Simulation summary

We ran r²SCAN+rVV10 on a configurationally random alloy of Ge0.257Sr0.743Te (space group Fm-3m) and found that its average Ge–Te nearest-neighbor distance is 3.19 Å and its average Sr–Te nearest-neighbor distance is 3.31 Å.
When a configurationally random alloy of (In0.25Rh0.75)2O3 (space group R-3c) is calculated with r2SCAN, the average In–O nearest-neighbor distance is 2.16 Å and the average Rh–O nearest-neighbor distance is 2.06 Å.
When a random alloy of Hf0.743Zr0.257S2 (space group P-3m1) is calculated with r²SCAN+rVV10, the average Hf–S nearest-neighbor distance is 2.54 Å and the average Zr–S nearest-neighbor distance is 2.56 Å.
When a configurationally random alloy of Y0.25Sc0.75Ni4As2 (space group P4_2/mnm) is calculated with r2SCAN, the average Y–Ni nearest-neighbor distance is 3.14 Å, the average Y–As nearest-neighbor distance is 2.90 Å, the average Sc–Ni nearest-neighbor distance is 3.13 Å and the average Sc–As nearest-neighbor distance is 2.84 Å.
When a random alloy of Co2FeAl0.75Si0.25 (space group Fm-3m) is calculated with r2SCAN, the average Co–Al nearest-neighbor distance is 2.45 Å and the average Co–Si nearest-neighbor distance is 2.41 Å.
We ran r2SCAN on a configurationally random alloy of Al0.933Mn0.067As (space group F-43m) and found that its average Al–As nearest-neighbor distance is 2.46 Å and its average Mn–As nearest-neighbor distance is 2.49 Å.
When a configurationally random alloy of IrAl1.5Mg1.5 (space group P6_3/mmc) is calculated with r2SCAN, the average Ir–Al nearest-neighbor distance is 2.70 Å, the average Ir–Mg nearest-neighbor distance is 2.80 Å, the average NN distance d(Al–Al) is 2.80 Å, the average Al–Mg nearest-neighbor distance is 2.87 Å and the average NN distance d(Mg–Mg) is 2.91 Å.
We ran r2SCAN on a configurationally random alloy of AlGaP (Al fraction 0.108) (space group F-43m) and found that its average Al–P nearest-neighbor distance is 2.36 Å and its average Ga–P nearest-neighbor distance is 2.36 Å.
When a random alloy of Cu2ZnSi0.75Ge0.25Te4 (space group I-42m) is calculated with r²SCAN+rVV10, the average Si–Te nearest-neighbor distance is 2.55 Å and the average Ge–Te nearest-neighbor distance is 2.63 Å.
We ran r2SCAN on a random alloy of Co0.733Fe0.267Al (space group Pm-3m) and found that its average Co–Al nearest-neighbor distance is 2.45 Å and its average Fe–Al nearest-neighbor distance is 2.45 Å.
We ran r²SCAN+U on a configurationally random alloy of Fe0.75Al0.25BO3 (space group R-3c) and found that its average Fe–O nearest-neighbor distance is 2.03 Å and its average Al–O nearest-neighbor distance is 1.94 Å.
When a configurationally random alloy of In1.75Ga5.25Te10 (space group R32) is calculated with r²SCAN+rVV10, the average In–Ga nearest-neighbor distance is 2.61 Å, the average In–Te nearest-neighbor distance is 2.81 Å, the average NN distance d(Ga–Ga) is 2.49 Å and the average Ga–Te nearest-neighbor distance is 2.65 Å.